Within r2SCAN+rVV10, a two-dimensional structure of Ge$_2$Sb$_2$Se$_5$ (P$\bar{3}$m1) (2L) is found to have an electron affinity of 4.61 eV. Within PBE+D3(BJ), P substituting for Sb in Ga2AlAs2Sb (Pmn21) (1 in 4) (remark: doubtful: it includes the strain energy of another functional's geometry) is found to have a substitutional energy of -0.59 eV.